Q: What does r2SCAN+rVV10 give for H2 adsorbed on a full inhibitor layer of 1-hexyne (bound by BuCCH → C6H9* + ½ H2; 5.6 per nm²) on bare TiN(100) (1.78 nm² cell)?
A: The shortest distance from the molecule's H to the surface's Ti is 2.16 Å, the elongation of the molecule's most stretched H-H bond on adsorption is 3 % and the net Bader charge of the adsorbed molecule is -0.01 e.

Task: estimate the transition-state theory on optB88-vdW//r2SCAN+rVV10 result for the reaction [C7H7N]H* + Hf(NMe2)4 → [C7H7N]Hf(NMe2)3* + HNMe2 (Hf(NMe2)4 = tetrakis(dimethylamido)hafnium) at a full inhibitor layer of p-toluidine (bound by toluidine + OH* → C7H8N* + H2O; 4.2 per nm²) on amorphous HfO2 with 6.7 OH per nm² (1.19 nm² cell, gas at 10 Pa) (remark: not checked against measurements; from a constrained structure, not a true saddle; one patch of a glass that a learned potential made; with estimated vibrations).
Answer: log10 of the rate constant of the reaction from the adsorbed state in s⁻¹ (250 °C) -38.1

Q: What does transition-state theory on rev-vdW-DF2//r2SCAN+rVV10 give for RuO4 adsorbed on a full inhibitor layer of octylphosphonic acid (bound by OctPO3H2 → PC8H18O3* + ½ H2; 5.7 per nm²) on bare Ru(0001) (1.57 nm² cell) (remark: not checked against measurements; with estimated vibrations)?
A: The Arrhenius activation energy of molecular desorption (250 °C) is 0.70 eV, the log10 of the rate constant of molecular desorption in s⁻¹ (150 °C) is 7.0, the log10 of the rate constant of molecular desorption in s⁻¹ (250 °C) is 8.6 and the log10 of the rate constant of molecular desorption in s⁻¹ (350 °C) is 9.7.

Q: What does rev-vdW-DF2//r2SCAN+rVV10 give for H2 adsorbed on a full inhibitor layer of CF3COOH (bound by CF3COOH + OH* → C2O2F3* + H2O; 3.4 per nm²) on amorphous SiO2 with 4.1 OH per nm² (1.45 nm² cell) (remark: r2SCAN+rVV10 missed its lab check on layers' densities and losses; one patch of a glass that a learned potential made; the slab has a lower form)?
A: The molecular adsorption energy (negative if bound) is -0.11 eV.

Q: What does r2SCAN+rVV10 give for the reaction MoCl5 → MoCl4* + Cl* at a full inhibitor layer of (3-aminopropyl)triethoxysilane (bound by APTES → SiC7H18NO2* + C2H5O*; 1.3 per nm²) on bare W(110) (1.48 nm² cell) (remark: not checked against measurements; from a constrained structure, not a true saddle; the reference layer relaxed to a lower form)?
A: The transition-state energy (relative to the separated reactants) is -4.65 eV and the shift of the transition-state energy by the inhibitor (inhibited less uninhibited surface, each at its best site) is 2.11 eV.

Q: What does transition-state theory on rev-vdW-DF2//r2SCAN+rVV10 give for tetrakis(dimethylamido)hafnium adsorbed on a full inhibitor layer of 1,3-diisopropylimidazol-2-ylidene (bound by IiPr → IiPr*; 1.3 per nm²), less one molecule per cell, on clean Cu(111) (1.48 nm² cell, gas at 10 Pa) (remark: not checked against measurements; with estimated vibrations)?
A: The log10 of the equilibrium fractional coverage by the intact molecule, ignoring reactions (250 °C) is -9.3.